First-principles data

Compound	Space group	Method	E_form [eV/atom]
orthorhombic In₃PAs₂	C222₁, #20	PBEsol	-0.2